{"compound": "the aqueous cleavage of the Si-N bond of Si(OH)3-NHSiH3 (a cluster model of silicon nitride) by H3PO4", "system": "no further explicit waters, etchant at 1 mol/L, associative path", "method": "ωB97M-V/C-PCM//B3LYP-D4", "remark": "this method missed its lab check", "reactant-complex free energy at 25 °C, referenced to the free reactants [kJ mol⁻¹]": 21.7, "relative Gibbs energy of TS1 (Si-O formation, 25 °C, separated reactants taken as zero) [kJ mol⁻¹]": 34.6, "G_rel of the intermediate (adduct, 25 °C, separated reactants as reference) [kJ mol⁻¹]": -5.6, "free energy of the second transition state (Si–N bond breaking) relative to the isolated reactants at 25 °C [kJ mol⁻¹]": 2.2, "Gibbs free energy change from the separated reactants to the product complex at 25 °C [kJ mol⁻¹]": -42.0}
{"compound": "aqueous cleavage of the Si-O bond of Si(OSiH3)2(O⁻)-OSiH3 (a cluster model of SiO2 in an alkali) by HF with H3O⁺", "system": "3 additional explicit water molecules, 1 M preassociated etchant, associative pathway", "method": "ωB97M-V/SMD//B3LYP-D4", "remark": "this method missed its lab check", "reactant-complex free energy at 25 °C, referenced to the free reactants [kJ mol⁻¹]": -71.9, "first transition-state free energy with respect to infinitely separated reactants (silicon–fluorine bond formation and hydrogen transfer, 25 °C) [kJ mol⁻¹]": -35.1, "G_rel of the 1st intermediate (adduct, T = 25 °C, referenced to separated reactants) [kJ mol⁻¹]": -50.6, "ΔG(separated reactants → adduct Int2) at 25 °C [kJ mol⁻¹]": -47.7, "Gibbs free energy change from the separated reactants to the product complex at 25 °C [kJ mol⁻¹]": -71.5}
{"compound": "aqueous cleavage of the Ge-Ge bond of GeH-Ge at a corner of a ten-atom cage cut from germanium and capped with H, as on a (111) face (a cluster model of germanium) by HF", "system": "3 extra explicit H2O, [etchant] = 1 M, dissociative mechanism", "method": "ωB97M-V/SMD//B3LYP-D4", "remark": "this method missed its lab check", "reactant-complex free energy at 25 °C, referenced to the free reactants [kJ mol⁻¹]": 25.0, "Gibbs energy of the first transition state relative to the separated reactants (Ge-Ge breaks and H transfer, 25 °C) [kJ/mol]": 177.1, "ΔG(separated reactants → intermediate) for bond cleavage without replacement at 25 °C [kJ mol⁻¹]": 150.5, "Gibbs energy of the Ge–F bond-forming transition state (TS2) at 25 °C measured from the reactants at infinite separation [kJ mol⁻¹]": 164.9, "Gibbs free energy change from the separated reactants to the product complex at 25 °C [kJ mol⁻¹]": 42.5}
{"compound": "silicon nitride wet-etch step in which aqueous HF with HCl breaks the Si-N bond of the model cluster SiH(OH)₂-NHSiH₃", "system": "3 additional explicit water molecules, 1 M preassociated etchant, associative pathway", "method": "ωB97M-V/SMD//B3LYP-D4", "remark": "this method missed its lab check", "reactant-complex free energy at 25 °C, referenced to the free reactants [kJ mol⁻¹]": 5.2, "first transition-state free energy with respect to infinitely separated reactants (silicon–fluorine bond formation and hydrogen transfer, 25 °C) [kJ mol⁻¹]": 22.2, "G_rel of the intermediate (adduct, 25 °C, separated reactants as reference) [kJ mol⁻¹]": -29.2, "free energy of the second transition state (Si–N bond breaking) relative to the isolated reactants at 25 °C [kJ mol⁻¹]": -23.3, "Gibbs free energy change from the separated reactants to the product complex at 25 °C [kJ mol⁻¹]": -77.4}
{"compound": "reaction of H₃PO₄ with Ga(OH)₂(H₂O)–PH₂ (model compound for GaP) that cleaves the Ga–P linkage in aqueous solution", "system": "no further explicit waters, etchant at 1 mol/L, a path on which the metal first binds the new group", "method": "PBE0-D3(BJ)/SMD//B3LYP-D4", "remark": "this method missed its lab check; includes the metal's uptake of water; the metal may hold too few waters", "reactant-complex free energy at 25 °C, referenced to the free reactants [kJ mol⁻¹]": -42.4, "first transition-state free energy with respect to infinitely separated reactants (gallium–oxygen bond formation and hydrogen transfer, 25 °C) [kJ mol⁻¹]": -20.2, "G_rel of the 1st intermediate (intact bond, new metal-bound group other than H2O, T = 25 °C, referenced to separated reactants) [kJ mol⁻¹]": -52.6, "free energy at 25 °C of the second activated complex (3 hydrogen transfers) relative to the sum of the individual reactant free energies [kJ mol⁻¹]": -3.7, "G_rel of intermediate 2 after coordination of a new non-water ligand to the metal and before bond cleavage (25 °C, reference: separated reactants) [kJ mol⁻¹]": -36.0, "Gibbs free energy change from the separated reactants to the product complex at 25 °C [kJ mol⁻¹]": -28.5}
{"compound": "Si–N bond-breaking reaction between H₃PO₄ and SiF₃-NHSiH₃ (silicon nitride in the cluster approximation) under aqueous conditions", "system": "no added explicit water, 1 mol L⁻¹ etchant, associative reaction path", "method": "PBE0-D3(BJ)/SMD//B3LYP-D4", "remark": "this method missed its lab check", "reactant-complex free energy at 25 °C, referenced to the free reactants [kJ mol⁻¹]": 19.9, "G_rel of the 1st intermediate (adduct, T = 25 °C, referenced to separated reactants) [kJ mol⁻¹]": 19.7, "ΔG(separated reactants → TS2) at 25 °C (H transfer) [kJ mol⁻¹]": 23.7, "ΔG(separated reactants → adduct Int2) at 25 °C [kJ mol⁻¹]": -12.3, "ΔG(TS3, Si–N cleavage + H transfer) vs. separated reactants at 25 °C [kJ mol⁻¹]": 22.7, "Gibbs free energy change from the separated reactants to the product complex at 25 °C [kJ mol⁻¹]": -26.9}
{"compound": "the aqueous cleavage of the Zn-Te bond of Zn(OH)(H2O)2-TeH (a cluster model of ZnTe) by HF", "system": "3 further explicit waters, etchant at 1 mol/L, a path on which the metal first binds the new group", "method": "r²SCAN-D4/SMD//B3LYP-D4", "remark": "this method missed its lab check; includes the metal's uptake of water; the metal may hold too few waters", "reactant-complex free energy at 25 °C, referenced to the free reactants [kJ mol⁻¹]": -39.9, "relative Gibbs energy of TS1 (Zn-F formation, 25 °C, separated reactants taken as zero) [kJ mol⁻¹]": -14.4, "free energy at 25 °C of the intermediate with the bond unbroken and a new non-aqua ligand on the metal centre, relative to the isolated reactants [kJ mol⁻¹]": -43.4, "Gibbs free energy change from the separated reactants to the product complex at 25 °C [kJ mol⁻¹]": -7.6}
{"compound": "aqueous cleavage of the Ti-N bond of Ti(NH2)3-NHTi(NH2)3 (a cluster model of a nitrogen-rich nitride of Ti) by HO2⁻ (keeping its O-O bond)", "system": "microsolvated by 3 extra waters, 1 mol/L etchant, metal binds the entering ligand first", "method": "ωB97M-V/C-PCM//B3LYP-D4", "remark": "this method missed its lab check; includes the metal's uptake of water; the metal may hold too few waters; forms with a further bridge, which can be much lower, were left out", "reactant-complex free energy at 25 °C, referenced to the free reactants [kJ mol⁻¹]": -239.9, "first transition-state free energy with respect to infinitely separated reactants (titanium–oxygen bond formation and hydrogen transfer, 25 °C) [kJ mol⁻¹]": -246.7, "G_rel of the 1st intermediate (intact bond, new metal-bound group other than H2O, T = 25 °C, referenced to separated reactants) [kJ mol⁻¹]": -251.2, "G_rel of intermediate 2 after coordination of a new non-water ligand to the metal and before bond cleavage (25 °C, reference: separated reactants) [kJ mol⁻¹]": -289.5, "ΔG(separated reactants → H-transfer TS3) at 25 °C [kJ mol⁻¹]": -272.2, "G_rel of intermediate 3 (bond intact, new non-H2O ligand on metal, zero at separated reactants, 25 °C) [kJ mol⁻¹]": -277.3}
{"compound": "Si-Si bond oxidation by H₂O₂ with F⁻ ions in aqueous solution, SiH₂F-SiH₃ cluster model of silicon", "system": "3 additional explicit water molecules, 1 M preassociated etchant, stepwise oxidation", "method": "ωB97M-V/SMD//B3LYP-D4", "remark": "this method missed its lab check", "reactant-complex free energy at 25 °C, referenced to the free reactants [kJ mol⁻¹]": 12.9, "G_rel of the intermediate (adduct, 25 °C, separated reactants as reference) [kJ mol⁻¹]": 12.9, "ΔG‡ of TS2 measured from the separated reactants at 25 °C (Si–O formation with Si–Si and O–O scission and 2 H transfers) [kJ mol⁻¹]": 53.0, "Gibbs free energy change from the separated reactants to the product complex at 25 °C [kJ mol⁻¹]": -549.1}
{"compound": "the aqueous oxidation of the Si-Si bond of Si(OH)3-SiH(SiH3)2 (a cluster model of silicon) by peracetic acid", "system": "3 further explicit waters, etchant at 1 mol/L, multistep oxidation", "method": "ωB97M-V/C-PCM//B3LYP-D4", "remark": "this method missed its lab check", "reactant-complex free energy at 25 °C, referenced to the free reactants [kJ mol⁻¹]": 20.3, "first transition-state free energy with respect to infinitely separated reactants (silicon–oxygen bond formation and hydrogen transfer, 25 °C) [kJ mol⁻¹]": 72.9, "G_rel of the 1st intermediate (adduct, T = 25 °C, referenced to separated reactants) [kJ mol⁻¹]": 63.9, "ΔG(separated reactants → adduct Int2) at 25 °C [kJ mol⁻¹]": 48.2, "G_rel(TS3) referenced to separated reactants, Si-O bond making, Si-Si and O-O bond breaking plus H transfer, 25 °C [kJ mol⁻¹]": 76.3, "Gibbs free energy change from the separated reactants to the product complex at 25 °C [kJ mol⁻¹]": -518.4}
{"compound": "aqueous-phase scission of the Si-O linkage by HF₂⁻ in the Si(CH₃)F₂-OSiH₃ cluster representing an organosilicate low-κ dielectric", "system": "3 extra explicit H2O, [etchant] = 1 M, associative pathway", "method": "ωB97M-V/SMD//B3LYP-D4", "remark": "this method missed its lab check", "reactant-complex free energy at 25 °C, referenced to the free reactants [kJ mol⁻¹]": 27.7, "relative Gibbs energy of TS1 (Si-F formation, 25 °C, separated reactants taken as zero) [kJ mol⁻¹]": 37.3, "G_rel of the 1st intermediate (adduct, T = 25 °C, referenced to separated reactants) [kJ mol⁻¹]": 21.4, "ΔG(separated reactants → adduct Int2) at 25 °C [kJ mol⁻¹]": 34.8, "Gibbs free energy change from the separated reactants to the product complex at 25 °C [kJ mol⁻¹]": 8.3}
{"compound": "aqueous scission of the germanium–oxygen bond in Ge(OGeH₃)(OH)₂-OGeH₃ (a molecular model for GeO₂) by HF in the presence of H₃O⁺", "system": "3 additional explicit water molecules, 1 M preassociated etchant, associative pathway", "method": "ωB97M-V/C-PCM//B3LYP-D4", "remark": "this method missed its lab check", "reactant-complex free energy at 25 °C, referenced to the free reactants [kJ mol⁻¹]": 38.6, "first transition-state free energy with respect to infinitely separated reactants (germanium–fluorine bond formation and hydrogen transfer, 25 °C) [kJ mol⁻¹]": 26.1, "G_rel of the 1st intermediate (adduct, T = 25 °C, referenced to separated reactants) [kJ mol⁻¹]": 5.0, "ΔG(separated reactants → adduct Int2) at 25 °C [kJ mol⁻¹]": 1.0, "free energy of the second transition state (Ge–O bond breaking) relative to the isolated reactants at 25 °C [kJ mol⁻¹]": 19.8, "Gibbs free energy change from the separated reactants to the product complex at 25 °C [kJ mol⁻¹]": 9.6}
{"compound": "the aqueous cleavage of the Si-O bond of Si(NHSiH3)(OSiH3)(OH)-OSiH3 (a cluster model of silicon oxynitride) by HF", "system": "3 further explicit waters, etchant at 1 mol/L, associative path", "method": "LC-ωPBE-D3(BJ)/SMD//B3LYP-D4", "remark": "this method missed its lab check", "reactant-complex free energy at 25 °C, referenced to the free reactants [kJ mol⁻¹]": 20.1}
{"compound": "Si–N bond-breaking reaction between HF and Si(OH)₃-NHSiH₃ (silicon nitride in the cluster approximation) under aqueous conditions", "system": "6 extra explicit H2O, [etchant] = 1 M, associative pathway", "method": "r²SCAN-D4/SMD//B3LYP-D4", "remark": "this method missed its lab check", "reactant-complex free energy at 25 °C, referenced to the free reactants [kJ mol⁻¹]": 7.7, "relative Gibbs energy of TS1 (Si-F formation, 25 °C, separated reactants taken as zero) [kJ mol⁻¹]": 41.2, "G_rel of the intermediate (adduct, 25 °C, separated reactants as reference) [kJ mol⁻¹]": -12.6, "free energy of the second transition state (Si–N bond breaking) relative to the isolated reactants at 25 °C [kJ mol⁻¹]": -9.6, "Gibbs free energy change from the separated reactants to the product complex at 25 °C [kJ mol⁻¹]": -39.9}
{"compound": "cleavage of the Sn–O bond by H₂O₂ (O–O bond retained) in water for the Sn(OH)F₂-OSn(OH)₃ cluster model of SnO₂", "system": "microsolvated by 3 extra waters, 1 mol/L etchant, metal binds the entering ligand first", "method": "ωB97M-V/C-PCM//B3LYP-D4", "remark": "this method missed its lab check; includes the metal's uptake of water; the metal may hold too few waters; forms with a further bridge, which can be much lower, were left out", "reactant-complex free energy at 25 °C, referenced to the free reactants [kJ mol⁻¹]": -133.4, "relative Gibbs energy of TS1 (Sn-O formation, 25 °C, separated reactants taken as zero) [kJ mol⁻¹]": -105.3, "free energy at 25 °C of the intermediate with the bond unbroken and a new non-aqua ligand on the metal centre, relative to the isolated reactants [kJ mol⁻¹]": -146.7, "Gibbs free energy change from the separated reactants to the product complex at 25 °C [kJ mol⁻¹]": -98.5}
{"compound": "aqueous silicon–hydrogen bond oxidation in the SiH(SiH₃)₂–H cluster model of Si with H₂O₂ as the oxidizer", "system": "4 more waters included explicitly, 1 mol dm⁻³ etchant, oxidation proceeds stepwise", "method": "LC-ωPBE-D3(BJ)/SMD//B3LYP-D4", "remark": "this method missed its lab check", "reactant-complex free energy at 25 °C, referenced to the free reactants [kJ mol⁻¹]": 25.3, "G_rel of the intermediate (adduct, 25 °C, separated reactants as reference) [kJ mol⁻¹]": 112.8, "TS2 free energy at 25 °C referenced to infinitely separated reactants (H-O bond making, Si-H and O-O bond breaking) [kJ mol⁻¹]": 164.9, "Gibbs free energy change from the separated reactants to the product complex at 25 °C [kJ mol⁻¹]": -386.7}
{"compound": "aqueous cleavage of the Si-O bond of SiH2(SiH3)-OH (a cluster model of silicon) by OH⁻", "system": "3 extra explicit H2O, [etchant] = 1 M, associative pathway", "method": "DLPNO-CCSD(T)/CBS//B3LYP-D4 plus ωB97M-V/SMD solvation", "remark": "this method missed its lab check", "reactant-complex free energy at 25 °C, referenced to the free reactants [kJ mol⁻¹]": -12.0, "relative Gibbs energy of TS1 (Si-O formation, 25 °C, separated reactants taken as zero) [kJ mol⁻¹]": 46.9, "G_rel of the intermediate (adduct, 25 °C, separated reactants as reference) [kJ mol⁻¹]": 17.3, "free energy of the second transition state (Si–O bond breaking) relative to the isolated reactants at 25 °C [kJ mol⁻¹]": 40.7, "Gibbs free energy change from the separated reactants to the product complex at 25 °C [kJ mol⁻¹]": -16.5}
{"compound": "W–O bond cleavage in WO₂(OH)-OWO₂OH (a cluster model of WO₃) by HF₂⁻ in aqueous solution", "system": "microsolvated by 3 extra waters, 1 mol/L etchant, metal binds the entering ligand first", "method": "PBE0-D3(BJ)/SMD//B3LYP-D4", "remark": "this method missed its lab check; includes the metal's uptake of water; the metal may hold too few waters; forms with a further bridge, which can be much lower, were left out", "reactant-complex free energy at 25 °C, referenced to the free reactants [kJ mol⁻¹]": -42.1, "G_rel of the 1st intermediate (intact bond, new metal-bound group other than H2O, T = 25 °C, referenced to separated reactants) [kJ mol⁻¹]": -58.7, "ΔG‡ of TS2 (W–F bond making with H transfer, 25 °C) measured from the separated reactants [kJ mol⁻¹]": -36.8, "G_rel of intermediate 2 after coordination of a new non-water ligand to the metal and before bond cleavage (25 °C, reference: separated reactants) [kJ mol⁻¹]": -83.4, "Gibbs free energy of TS3 (W-O bond cleavage) relative to the separated reactants at 25 °C [kJ mol⁻¹]": -33.7}
{"compound": "aqueous HO₂⁻ oxidizing the Si-Si bond of the silicon model cluster SiH₃-SiH₃", "system": "etchant conc. 1 M, multistep oxidation, 0 extra explicit H2O", "method": "PBE0-D3(BJ)/SMD//B3LYP-D4", "remark": "this method missed its lab check; with so few waters the separated reactants lie too high, so the etchant seems too reactive", "reactant-complex free energy at 25 °C, referenced to the free reactants [kJ mol⁻¹]": 23.4, "relative Gibbs energy of TS1 (Si-O formation, 25 °C, separated reactants taken as zero) [kJ mol⁻¹]": 31.5, "G(INT1) − G(separated reactants) at 25 °C with the bond intact [kJ mol⁻¹]": -9.8, "Gibbs energy of TS II relative to the separated reactants, Si–O bond formation and Si–O bond cleavage, 25 °C [kJ mol⁻¹]": 22.0, "ΔG(separated reactants → adduct Int2) at 25 °C [kJ mol⁻¹]": -10.3, "Gibbs energy of the third transition state relative to the separated reactants (Si-O forms, Si-Si breaks and O-O breaks, 25 °C) [kJ/mol]": 5.2}
{"compound": "the aqueous cleavage of the Si-Si bond of SiH(SiH3)2-SiH3 (a cluster model of silicon) by HF2⁻", "system": "no further explicit waters, etchant at 1 mol/L, direct path with no adduct", "method": "ωB97M-V/C-PCM//B3LYP-D4", "remark": "this method missed its lab check; with so few waters the separated reactants lie too high, so the etchant seems too reactive", "reactant-complex free energy at 25 °C, referenced to the free reactants [kJ mol⁻¹]": 25.0, "ΔG(TS1) vs. separated reactants (Si-F forms, Si-Si breaks, 25 °C) [kJ mol⁻¹]": 84.3, "relative free energy of the post-cleavage intermediate carrying a new group on its center (25 °C, sum of isolated reactants set to zero) [kJ mol⁻¹]": 80.3, "ΔG(separated reactants → TS2) at 25 °C (H transfer) [kJ mol⁻¹]": 80.6, "Gibbs free energy change from the separated reactants to the product complex at 25 °C [kJ mol⁻¹]": -65.0}
{"compound": "Zr–O bond cleavage in Zr(OH)₃-OZr(OH)₃ (a cluster model of ZrO₂) by OH⁻ in aqueous solution", "system": "hydrolysis in 1 M etchant with 6 extra explicit solvent waters", "method": "ωB97M-V/SMD//B3LYP-D4", "remark": "this method missed its lab check; includes the metal's uptake of water; the metal may hold too few waters; forms with a further bridge, which can be much lower, were left out", "reactant-complex free energy at 25 °C, referenced to the free reactants [kJ mol⁻¹]": -133.7, "activation free energy ΔG‡ for breaking the Zr-O bond at 25 °C (referenced to infinitely separated reactants) [kJ mol⁻¹]": -85.8, "Gibbs free energy change from the separated reactants to the product complex at 25 °C [kJ mol⁻¹]": -113.1}
{"compound": "aqueous oxidation of the Si-Si bond of Si(OH)3-SiH2BH3⁻ (a cluster model of boron-doped silicon) by peracetic acid", "system": "3 more waters included explicitly, 1 mol dm⁻³ etchant, oxidation proceeds stepwise", "method": "PBE0-D3(BJ)/SMD//B3LYP-D4", "remark": "this method missed its lab check", "reactant-complex free energy at 25 °C, referenced to the free reactants [kJ mol⁻¹]": 11.3, "relative Gibbs energy of TS1 (Si-O formation, 25 °C, separated reactants taken as zero) [kJ mol⁻¹]": 86.4, "G_rel of the 1st intermediate (adduct, T = 25 °C, referenced to separated reactants) [kJ mol⁻¹]": 77.0, "ΔG(separated reactants → adduct Int2) at 25 °C [kJ mol⁻¹]": 57.8, "Gibbs energy of the third transition state relative to the separated reactants (Si-O forms, Si-Si breaks, O-O breaks and 2 H transfers, 25 °C) [kJ/mol]": 68.4, "Gibbs free energy change from the separated reactants to the product complex at 25 °C [kJ mol⁻¹]": -520.2}
{"compound": "the aqueous oxidation of the Si-Si bond of SiF3-SiF3 (a cluster model of silicon) by H2O2", "system": "3 further explicit waters, etchant at 1 mol/L, multistep oxidation", "method": "PBE0-D3(BJ)/SMD//B3LYP-D4", "remark": "this method missed its lab check", "reactant-complex free energy at 25 °C, referenced to the free reactants [kJ mol⁻¹]": 11.0, "G_rel of the 1st intermediate (adduct, T = 25 °C, referenced to separated reactants) [kJ mol⁻¹]": 10.8, "ΔG(separated reactants → adduct Int2) at 25 °C [kJ mol⁻¹]": -16.9, "ΔG(separated reactants → H-transfer TS3) at 25 °C [kJ mol⁻¹]": -6.3, "G(INT3, adduct) − G(separated reactants) at 25 °C [kJ mol⁻¹]": -15.0, "Gibbs free energy of the fourth intermediate (adduct) relative to the separated reactants at 25 °C [kJ mol⁻¹]": 0.9}
{"compound": "aqueous reaction of the OH⁻ ion with HfF₃-NHHf(OH)₃ (a model cluster for the oxidised surface of hafnium nitride) that breaks the Hf–N bond", "system": "hydrolysis in 1 M etchant with 3 extra explicit solvent waters", "method": "r²SCAN-D4/SMD//B3LYP-D4", "remark": "this method missed its lab check; includes the metal's uptake of water; the metal may hold too few waters; forms with a further bridge, which can be much lower, were left out", "reactant-complex free energy at 25 °C, referenced to the free reactants [kJ mol⁻¹]": -245.8, "activation free energy ΔG‡ for breaking the Hf-N bond at 25 °C (referenced to infinitely separated reactants) [kJ mol⁻¹]": -167.1, "Gibbs free energy change from the separated reactants to the product complex at 25 °C [kJ mol⁻¹]": -263.6}
{"compound": "Ge-H cleavage, GeH₂(GeH₃)-H cluster for Ge, HF₂⁻ with NH₄⁺, aqueous", "system": "explicit solvation by 3 extra waters, 1 molar etchant in preassociated form, direct channel, not via an adduct", "method": "ωB97M-V/SMD//B3LYP-D4", "remark": "this method missed its lab check", "reactant-complex free energy at 25 °C, referenced to the free reactants [kJ mol⁻¹]": 22.4, "ΔG_TS relative to the free reactants at 25 °C (Ge–F formed, Ge–H broken, H transferred) [kJ mol⁻¹]": 127.0, "Gibbs free energy change from the separated reactants to the product complex at 25 °C [kJ mol⁻¹]": 15.3}
{"compound": "the aqueous cleavage of the Ti-O bond of Ti(OH)3-OTi(OH)3 (a cluster model of TiO2) by NH2OH (by its O)", "system": "3 further explicit waters, etchant at 1 mol/L, a path on which the metal first binds the new group", "method": "LC-ωPBE-D3(BJ)/SMD//B3LYP-D4", "remark": "this method missed its lab check; includes the metal's uptake of water; the metal may hold too few waters; forms with a further bridge, which can be much lower, were left out", "reactant-complex free energy at 25 °C, referenced to the free reactants [kJ mol⁻¹]": 2.8, "first transition-state free energy with respect to infinitely separated reactants (titanium–oxygen bond formation and hydrogen transfer, 25 °C) [kJ mol⁻¹]": 10.3, "free energy at 25 °C of the intermediate with the bond unbroken and a new non-aqua ligand on the metal centre, relative to the isolated reactants [kJ mol⁻¹]": -6.6, "free energy of the second transition state (Ti–O bond breaking) relative to the isolated reactants at 25 °C [kJ mol⁻¹]": 25.6, "Gibbs free energy change from the separated reactants to the product complex at 25 °C [kJ mol⁻¹]": 12.8}
{"compound": "the aqueous cleavage of the Si-O bond of Si(OH)2F-OSiH3 (a cluster model of SiO2) by HF", "system": "4 further explicit waters, etchant at 1 mol/L, associative path", "method": "DLPNO-CCSD(T)/CBS//B3LYP-D4 plus ωB97M-V/SMD solvation", "remark": "this method missed its lab check", "reactant-complex free energy at 25 °C, referenced to the free reactants [kJ mol⁻¹]": 34.7, "relative Gibbs energy of TS1 (Si-F formation, 25 °C, separated reactants taken as zero) [kJ mol⁻¹]": 48.7, "G_rel of the 1st intermediate (adduct, T = 25 °C, referenced to separated reactants) [kJ mol⁻¹]": 23.0, "ΔG(separated reactants → TS2) at 25 °C (H transfer) [kJ mol⁻¹]": 46.7, "ΔG(separated reactants → adduct Int2) at 25 °C [kJ mol⁻¹]": 40.3, "Gibbs free energy change from the separated reactants to the product complex at 25 °C [kJ mol⁻¹]": 15.7}
{"compound": "reaction Sn(CH₃)₂(OH)-OSn(OH)₂CH₃ + HF (aqueous Sn–O cleavage, tin-oxo resist cluster model)", "system": "microsolvated by 3 extra waters, 1 mol/L etchant, metal binds the entering ligand first", "method": "r²SCAN-D4/SMD//B3LYP-D4", "remark": "this method missed its lab check; includes the metal's uptake of water; the metal may hold too few waters; forms with a further bridge, which can be much lower, were left out", "reactant-complex free energy at 25 °C, referenced to the free reactants [kJ mol⁻¹]": -24.5, "relative Gibbs free energy of TS1 (Sn-F bond forming and 3 H transfers, 25 °C, separated reactants set to zero) [kJ mol⁻¹]": -10.4, "G_rel of the 1st intermediate (intact bond, new metal-bound group other than H2O, T = 25 °C, referenced to separated reactants) [kJ mol⁻¹]": -39.5, "free energy at 25 °C of the second activated complex (2 hydrogen transfers) relative to the sum of the individual reactant free energies [kJ mol⁻¹]": -27.8, "G_rel of intermediate 2 after coordination of a new non-water ligand to the metal and before bond cleavage (25 °C, reference: separated reactants) [kJ mol⁻¹]": -42.2, "Gibbs free energy change from the separated reactants to the product complex at 25 °C [kJ mol⁻¹]": -29.4}
{"compound": "Si–O bond hydrolysis of SiH₂(SiH₃)–OH (Si cluster model) in water", "system": "associative pathway in pure water, 3 extra explicit H2O", "method": "ωB97M-V/C-PCM//B3LYP-D4", "remark": "this method missed its lab check", "reactant-complex free energy at 25 °C, referenced to the free reactants [kJ mol⁻¹]": 17.4, "G_rel of the intermediate (adduct, 25 °C, separated reactants as reference) [kJ mol⁻¹]": 103.7, "Gibbs free energy change from the separated reactants to the product complex at 25 °C [kJ mol⁻¹]": 16.4}
{"compound": "Ti–O bond cleavage in Ti(OH)₃-OTi(OH)₃ (a cluster model of TiO₂) by F⁻ in aqueous solution", "system": "microsolvated by 4 extra waters, 1 mol/L etchant, metal binds the entering ligand first", "method": "PBE0-D3(BJ)/SMD//B3LYP-D4", "remark": "this method missed its lab check; includes the metal's uptake of water; the metal may hold too few waters; forms with a further bridge, which can be much lower, were left out", "reactant-complex free energy at 25 °C, referenced to the free reactants [kJ mol⁻¹]": -6.3, "relative Gibbs energy of TS1 (Ti-F formation, 25 °C, separated reactants taken as zero) [kJ mol⁻¹]": 17.9, "free energy at 25 °C of the intermediate with the bond unbroken and a new non-aqua ligand on the metal centre, relative to the isolated reactants [kJ mol⁻¹]": -6.4, "free energy of the second transition state (Ti–O bond breaking) relative to the isolated reactants at 25 °C [kJ mol⁻¹]": 35.8, "Gibbs free energy change from the separated reactants to the product complex at 25 °C [kJ mol⁻¹]": 19.8}
{"compound": "cleavage of the Si-O bond in Si(CH₂CH₂CF₃)(OH)₂-OSiH₃ by aqueous OH⁻, a cluster model for low-k dielectrics and silane monolayers", "system": "3 extra explicit H2O, [etchant] = 1 M, associative pathway", "method": "PBE0-D3(BJ)/SMD//B3LYP-D4", "remark": "this method missed its lab check", "reactant-complex free energy at 25 °C, referenced to the free reactants [kJ mol⁻¹]": -7.9, "relative Gibbs energy of TS1 (Si-O formation, 25 °C, separated reactants taken as zero) [kJ mol⁻¹]": 51.2, "G_rel of the intermediate (adduct, 25 °C, separated reactants as reference) [kJ mol⁻¹]": 29.0, "free energy of the second transition state (Si–O bond breaking) relative to the isolated reactants at 25 °C [kJ mol⁻¹]": 44.3, "Gibbs free energy change from the separated reactants to the product complex at 25 °C [kJ mol⁻¹]": -14.5}
{"compound": "the aqueous cleavage of the In-O bond of InF2(H2O)-OIn(OH)2(H2O) (a cluster model of In2O3) by F⁻", "system": "3 further explicit waters, etchant at 1 mol/L, a path on which the metal first binds the new group", "method": "LC-ωPBE-D3(BJ)/SMD//B3LYP-D4", "remark": "this method missed its lab check; includes the metal's uptake of water; the metal may hold too few waters; forms with a further bridge, which can be much lower, were left out", "reactant-complex free energy at 25 °C, referenced to the free reactants [kJ mol⁻¹]": -48.8, "Gibbs free energy change from the separated reactants to the product complex at 25 °C [kJ mol⁻¹]": -31.2}